Calculated properties

According to HSEsol, Ge$_2$SbScTe$_5$ (P3m1) (constrained to the Ge$_2$SbGaTe$_5$ lattice) (remark: doubtful: the step to a band edge, which was taken from another method's bands, may not hold here) has a calculated band gap of 0.5 eV.

According to DFT (PBEsol), Ga$_2$AlAs$_3$ (Imm2) (+2% uniaxial strain parallel to [010]) has a calculated band gap of 0.7 eV.

According to SCAN, HfSn$_3$S$_8$ (Cmmm) (at p = 1.5 GPa) has a calculated band gap of 0.0 eV.

At the GW (G0W0@PBEsol) level, lithium niobite (LiNbO$_2$) shows a calculated band gap of 2.4 eV.

According to PBE0, LaScBiAlO$_6$ (R3) (strained +5.4% in shear between [11$\bar{2}$0] and [1$\bar{1}$00]) has a calculated band gap of 4.2 eV.

At the GW (G0W0@PBE) level, zinc metasilicate (ZnSiO$_3$) (C2/m) shows a calculated band gap of 5.1 eV.

At the DFT (r2SCAN) level, NbV$_2$WSi$_8$ (Pmmm) (at p = 8 GPa) shows a calculated band gap of 0.0 eV.

When unstrained TiO2 (anatase, I41/amd) is measured, the band gap is 3.2 eV. At the WC level, TiO2 (P42/nmc) (on the lattice of HfO2) shows a calculated band gap of 1.7 eV.

As measured, CsI (Pm-3m) has a band gap of 6.4 eV (host lattice of activated phosphor). According to DFT (PBEsol), NaCl-type cesium iodide has a calculated band gap of 3.9 eV.

At the mBJ level, KYHf$_2$O$_6$ (Amm2) (constrained to the KLaHf$_2$O$_6$ lattice) shows a calculated band gap of 5.5 eV.

At the HSEsol level, CuScCl4 (P2/m) shows a calculated band gap of 2.0 eV.

According to DFT (r2SCAN), Nb5MoC3B3 (P3m1) (at 2.5 GPa) has a calculated band gap of 0.0 eV.